DFT results

formula, symmetry, system, theory, remark, result
TiWCN, Pmn21, -, DFT (PBEsol), -, Debye temperature from elastic constants 679.7 K
Ir₃Li₃Si₂SnTi₃, "Imm2, orthorhombic", "+2.25% equibiaxial strain in (100), other strain components zero", r²SCAN+D3(BJ)-ATM+SOC, -, "elastic strain energy 17.37 meV atom⁻¹; average in-plane normal stress (+ tensile, − compressive) 8.454 GPa"
VZn₂, "P6/mmm, hexagonal", -, DFT (PBEsol), not the ground state; doubtful, bulk modulus 143 GPa
SrCaHf3O8, Cm, -, DFT (PBEsol), -, ⟨ε_∞⟩ 3.870; zero-frequency electronic refractive index (directional average) 1.967
La₃Sn₂Zn, "P4/mmm, tetragonal", -, PET-MAD-S 1.6 (machine-learned potential), -, formation energy -0.6 eV/atom
CaSbSr, "I4/mmm, tetragonal", -, DFT (PBEsol), -, lowest optical phonon frequency at Γ (imaginary shown as negative) 63.80 cm⁻¹
Cd4ZnTe5, R3m, -, PET-MAD-S 1.6+D3(BJ) (machine-learned potential), -, bulk modulus 41 GPa
In₂S₂Te, "Cc, monoclinic", -, vdW-DF-cx, -, calculated E_gap 1.0 eV
WNbRuCu, P2/m, -, DFT (PBEsol), -, "density of states N(E) averaged over approximately E_F ± 0.2 eV 0.683 states/eV per atom; average Fermi velocity 4.630 10⁵ m/s; G_H 88.52 GPa; isotropic Young's modulus in the Voigt–Reuss–Hill (VRH) scheme 237.9 GPa; Drude ħω_p (rms average over x, y and z) 5.955 eV; orientation-averaged ρλ product 8.143 10⁻¹⁶ Ω m²"
BiKMg, "P4/nmm, tetragonal", P = 2 GPa, DFT-LDA, without LO-TO splitting, highest Γ-point phonon frequency 269 cm⁻¹
Ce2Rh, R-3m, -, SevenNet-0 (machine-learned potential), doubtful: it relaxed to a cell whose proportions differ from the given one's by over 8%, mean atomic volume 27 Å3/atom
chalcopyrite CuBSe2, I-42d, -, SOGGA11, without LO-TO splitting, highest Γ-point phonon frequency 592 cm⁻¹